{"formula": "regular Ge-Ge bond near the Ge(001)/GeO2 interface (nitrided GeO2)", "case": "1.1 Å into the Ge from interface 2, total charge 0, reaction: among the atoms of Ge-Ge + H2O, a step that breaks Ge-Ge and O-H and forms Ge-H and Ge-H", "xc": "HISS", "remark": "one path at one site in one model; not checked against measurements", "energy of the initial state with respect to the neutral site plus free H2O [eV]": 0.21, "final-state energy, EFS, with the bare neutral site and H2O in the gas phase as the energy zero [eV]": 1.28}
{"formula": "amorphous sp²-bonded BN", "case": "reaction B-N + NH3 → B-NH2 + H-N of one molecule with one B-N bond, at one 1.46 Å bond picked as typical, with the attacked B bonded to 3 N, and the leaving N to 3 B at angles of 106° and 128° to the bond", "xc": "r2SCAN+rVV10", "remark": "the glass is a bond-switching model; other bonds change too", "ZPE correction to ΔE_rxn (relative to the separated gas molecule and glass) [eV]": 0.16}
{"formula": "clean monoclinic HfO2(-111)", "case": "ordered monolayer of the phosphonic acid C6H6F9O3P (R-PO(OH)2 → RPO3H* + H*, R = 1H,1H,2H,2H-perfluorohexyl, H* on a surface anion), 2.29 molecules per nm², 1 per cell", "xc": "rev-vdW-DF2", "remark": "not checked against measurements; protons moved, so the layer isn't quite the equation's product", "average reaction energy per adsorbate (uncoated surface and gas as reference, negative = favourable) [eV]": -4.06, "SAM formation energy per area vs the unfunctionalized surface and gas-phase precursor (favorable when negative) [eV/nm²]": -9.3}
{"formula": "vapor-phase oxidative addition (OA) step Ni(CO)3 + HI → NiHI(CO)3", "xc": "PBE0-D3(BJ)//ωB97X-D3(BJ)", "remark": "the same calculation in ωB97M-V missed its lab check on activation energies; one step's saddle wasn't found in DFT", "relative enthalpy ΔH of the singlet TS in step 2 of 2 at 298 K (separated reactants as zero) [kJ/mol]": 4.6}
{"formula": "diffusion of the Co vacancy along the coincidence interface of B20 CoSi(001) with TiN(001)", "case": "matched at 4:9 surface cells, rotated by 0°, TiN strained by -2.4% and -2.4%", "xc": "PBEsol", "remark": "the same calculation in r2SCAN missed its lab check; an idealized interface; not relaxed in its magnetic state; the saddle's electronic state is unsure; the interface was relaxed in a higher electronic state", "excess migration barrier over bulk for the easiest direction [eV]": -1.42, "migration barrier in the easiest direction minus the bulk's, plus the segregation energy [eV]": -1.50}
{"formula": "cubic Mg1 O1", "sg": "Fm-3m", "case": "in tension along [111], other stresses relaxed", "xc": "r²SCAN", "remark": "past the first instability in r2SCAN", "lateral strain normal to both the tensile axis and [1-10] at 47.5% elongation [%]": 3.8, "lateral strain normal to both the tensile axis and [1-10] at 50% elongation [%]": 4.2}
{"formula": "clean (111) facet of Cu", "case": "tetrakis(dimethylamido)hafnium adsorbed on a full inhibitor layer of butyl(dimethylamino)dimethylsilane (bound by SiMe2(nBu)(NMe2) → SiC8H20N* + ½ H2; 1.3 per nm²), less one molecule per cell,, 1.48 nm² cell", "xc": "r2SCAN+rVV10", "remark": "not checked against measurements", "ΔE_ads for the molecularly adsorbed state (negative = stable) [eV]": -1.49}
{"formula": "RuO4(g) + 8 N2H4(g) → Ru(s) + 12 H2(g) + 8 N2(g) + 4 H2O(g)", "xc": "r2SCAN+rVV10//rev-vdW-DF2", "remark": "this method missed its lab check, putting depositions too far uphill", "electronic energy of reaction [eV]": -7.67, "reaction Gibbs energy at 200 °C with all gaseous species at partial pressures of 1 bar [eV]": -20.05, "reaction Gibbs energy at 300 °C with all gaseous species at partial pressures of 1 bar [eV]": -21.98, "reaction Gibbs energy at 400 °C with all gaseous species at partial pressures of 1 bar [eV]": -23.95}
{"formula": "α-GaN", "case": "Ta_Ga", "xc": "r2SCAN with HSE06 band edges + a polaron self-interaction correction", "remark": "spin-orbit coupling matters here, and is left out; less sure for a partly filled d or f shell; the host's gap may be too narrow", "(2+/+) thermodynamic transition level above the valence band edge [eV]": 2.81, "(2+/+) thermodynamic transition level below the conduction band edge [eV]": 0.40}
{"formula": "an N vacancy in a stack of amorphous Al2O3 between TiN(001) electrodes", "case": "in the electrode's outer plane at interface 1, at a site bonded to 1 Al + 5 Ti, 8.6×10¹³ per cm²", "xc": "r²SCAN", "remark": "one site in one model; not checked against measurements", "defect formation energy at the electrode Fermi level, referenced to N2 molecules [eV]": 3.74}
{"formula": "CaPd2Si2", "sg": "I4/mmm", "case": "r2SCAN structure", "xc": "HSE06", "average carrier speed at the Fermi level [×10⁵ m/s]": 7.47}
{"formula": "the gas-phase reaction Ni(EtCp)2 + HF → Ni(EtCp)F + EtCpH", "xc": "transition-state theory on PBE0-D3(BJ)", "remark": "not checked against measurements; the saddle lies below the separated products; the barrier from the reactants' complex may be much higher", "log10 of the effective first-order rate constant in s⁻¹ for 100 Pa of coreactant at 200 °C": -2.8, "log10 of the effective first-order rate constant in s⁻¹ for 100 Pa of coreactant at 300 °C": -1.9, "log10 of the effective first-order rate constant in s⁻¹ for 100 Pa of coreactant at 400 °C": -1.2}
{"formula": "gas-phase negative ion formation via e⁻ + SnCl3 → SnCl2⁻ + Cl", "xc": "ωB97M-V//ωB97X-D3(BJ)", "remark": "not checked against measurements", "0 K thermochemical threshold energy [eV]": 0.25}
{"formula": "electron-induced heterolytic cleavage SiH2FCl → SiHFCl⁺ + H⁻ in the gas phase", "xc": "r2SCAN-D4//ωB97X-D3(BJ)", "remark": "not checked against measurements", "0 K thermochemical threshold energy [eV]": 11.28}
{"formula": "InGaZnO4 (amorphous)", "case": "O atom (of a hydroxyl; neighbours Zn at 2.00 Å (which has 5 O), Zn at 2.07 Å (4 O), In at 2.16 Å (6 O); H at 0.994 Å; 0.99 Å from the defect) at interstitial H (charge +1; as a hydroxyl; nearest metals Zn at 2.3 Å, Zn at 2.4 Å, Zn at 2.5 Å, In at 2.5 Å and In at 2.7 Å)", "xc": "LAK ΔSCF on r2SCAN geometries", "remark": "a learned potential made the glass; without the cell's charged background, about 0.2 eV higher per unit of positive charge", "O 1s binding energy relative to the average for oxygen in the defect-free film [eV]": 1.24}
{"formula": "amorphous Si3N4 with 4.3 NH2 and 4.3 NH per nm²", "case": "reaction RuCpEt(CO)2 → RuC9H10O2* (in which the surface's Si-N bond parts; RuCpEt(CO)2 = dicarbonyl(cyclopentadienyl)(ethyl)ruthenium) at a full inhibitor layer of acetic acid (bound by AcOH + NH2* → C2H3O2* + NH3; 4.3 per nm²), less one molecule per cell,, 1.16 nm² cell", "xc": "ωB97M-V//r2SCAN+rVV10", "remark": "not checked against measurements; its edge-sharing tetrahedra may be unusually reactive; one patch of a glass that a learned potential made; the slab has a lower form", "apparent barrier (transition state vs. separated reactants) [eV]": 0.57, "reaction barrier from the adsorbed state [eV]": 1.50, "shift of the transition-state energy by the inhibitor, inhibited less uninhibited surface, each at its best site [eV]": 0.13, "reaction energy from the separated reactants to the adsorbed products [eV]": -0.87}